DFT results

Formula, Symmetry, Theory, Result
tetragonal Cu3 Ge4 Pt1 Y2, P-4m2, r2SCAN, number of electrons in occupied 4s states per Ge atom 1.5; Ge 4s-band center vs. EF (occupied states) -9.14 eV; number of electrons in occupied 4p states per Ge atom 3.1; Ge 4p-band center vs. EF (occupied states) -3.71 eV
rhombohedral Ag1 Se1 Te2, R3m, r²SCAN+rVV10, number of electrons in occupied 4p states per Se atom 4.5; Se 4p-band center vs. EF (occupied states) -3.50 eV
trigonal Ga2 Ir2 La1 Mg1, P-3m1, r2SCAN, number of electrons in occupied 5d states per La atom 2.0; La 5d-band center vs. EF (occupied states) -2.50 eV; number of electrons in occupied 4f states per La atom 0.2; La 4f-band center vs. EF (occupied states) -1.59 eV; number of electrons in occupied 5d states per Ir atom 8.2; Ir 5d-band center vs. EF (occupied states) -2.50 eV
monoclinic Ba1 Ge1 Mg1 S4, P21/m, r²SCAN+rVV10, number of electrons in occupied 5p states per Ba atom 6.0; DOS-weighted average of E − E_VBM over occupied Ba 5p states -12.70 eV; number of electrons in occupied 4s states per Ge atom 1.2; DOS-weighted average of E − E_VBM over occupied Ge 4s states -10.47 eV; number of electrons in occupied 4p states per Ge atom 2.3; number of electrons in occupied 3p states per S atom 5.0
monoclinic ordered Hf0.5Ti0.5Ni, P21/m, r2SCAN, number of electrons in occupied 5d states per Hf atom 3.2; Hf 5d-band center vs. EF (occupied states) -2.44 eV; number of electrons in occupied 3d states per Ti atom 2.9; Ti 3d-band center vs. EF (occupied states) -2.08 eV; number of electrons in occupied 3d states per Ni atom 8.8; Ni 3d-band center vs. EF (occupied states) -2.51 eV
monoclinic Ga4 La3 Ni7, C2/m, r2SCAN, number of electrons in occupied 4s states per Ga atom 1.2; Ga 4s-band center vs. EF (occupied states) -6.72 eV; number of electrons in occupied 4p states per Ga atom 2.3; Ga 4p-band center vs. EF (occupied states) -2.87 eV
monoclinic Cs3 F7 Hf1, Cm, r2SCAN, number of electrons in occupied 5p states per Cs atom 5.9; DOS-weighted average of E − E_VBM over occupied Cs 5p states -5.35 eV; number of electrons in occupied 5d states per Hf atom 1.4; DOS-weighted average of E − E_VBM over occupied Hf 5d states -2.85 eV; number of electrons in occupied 2p states per F atom 5.7; DOS-weighted average of E − E_VBM over occupied F 2p states -1.79 eV
tetragonal Au1 K5 O2 Po1, P4/mmm, r²SCAN+rVV10, number of electrons in occupied 2p states per O atom 5.2; DOS-weighted average of E − E_VBM over occupied O 2p states -1.82 eV
Ti2RhPtCu2Al2, P-4m2, r2SCAN, number of electrons in occupied 3d states per Ti atom 2.9; Ti 3d-band center vs. EF (occupied states) -2.32 eV; number of electrons in occupied 4d states per Rh atom 8.4; Rh 4d-band center vs. EF (occupied states) -3.21 eV; number of electrons in occupied 5d states per Pt atom 8.9; Pt 5d-band center vs. EF (occupied states) -4.40 eV
monoclinic Au1 Ca4 Ga1, C2/c, r2SCAN, number of electrons in occupied 5d states per Au atom 9.8; Au 5d-band center vs. EF (occupied states) -4.88 eV; number of electrons in occupied 4s states per Ga atom 1.7; Ga 4s-band center vs. EF (occupied states) -5.80 eV; number of electrons in occupied 4p states per Ga atom 3.7; Ga 4p-band center vs. EF (occupied states) -1.10 eV
cubic Cl6 Cu1 Rb2 Sb1, Fm-3m, r²SCAN+rVV10, number of electrons in occupied 4p states per Rb atom 6.0; DOS-weighted average of E − E_VBM over occupied Rb 4p states -11.44 eV; number of electrons in occupied 3d states per Cu atom 9.8; DOS-weighted average of E − E_VBM over occupied Cu 3d states -1.45 eV; number of electrons in occupied 5s states per Sb atom 1.9; DOS-weighted average of E − E_VBM over occupied Sb 5s states -8.61 eV
cubic Ba1 Mg1 Nb1 O6 Sr1, F-43m, r2SCAN, number of electrons in occupied 5p states per Ba atom 5.9; Ba 5p-band center vs. EF (occupied states) -10.05 eV; number of electrons in occupied 4d states per Nb atom 2.6; Nb 4d-band center vs. EF (occupied states) -3.29 eV; number of electrons in occupied 2p states per O atom 5.1; O 2p-band center vs. EF (occupied states) -1.77 eV
TiRh6Ga, P4/mmm, r2SCAN, number of electrons in occupied 3d states per Ti atom 2.7; Ti 3d-band center vs. EF (occupied states) -2.32 eV; number of electrons in occupied 4d states per Rh atom 8.2; Rh 4d-band center vs. EF (occupied states) -2.72 eV; number of electrons in occupied 4s states per Ga atom 1.2; Ga 4s-band center vs. EF (occupied states) -7.08 eV
orthorhombic Mo4 Rh5 V1, Pmmm, r2SCAN, number of electrons in occupied 3d states per V atom 3.8; V 3d-band center vs. EF (occupied states) -1.80 eV; number of electrons in occupied 4d states per Mo atom 5.1; Mo 4d-band center vs. EF (occupied states) -2.81 eV; number of electrons in occupied 4d states per Rh atom 8.2; Rh 4d-band center vs. EF (occupied states) -3.20 eV
monoclinic NaCaAlF6·H2O, P21/c, r2SCAN, number of electrons in occupied 3p states per Al atom 0.5; DOS-weighted average of E − E_VBM over occupied Al 3p states -3.15 eV; number of electrons in occupied 2p states per O atom 5.0; DOS-weighted average of E − E_VBM over occupied O 2p states -2.46 eV; number of electrons in occupied 1s states per H atom 0.3; DOS-weighted average of E − E_VBM over occupied H 1s states -5.58 eV
orthorhombic Ca1 Cu1 S3 Sc1, Pnma, r2SCAN, number of electrons in occupied 3d states per Cu atom 9.7; DOS-weighted average of E − E_VBM over occupied Cu 3d states -2.20 eV; number of electrons in occupied 3d states per Sc atom 1.7; number of electrons in occupied 3p states per S atom 5.1; DOS-weighted average of E − E_VBM over occupied S 3p states -3.15 eV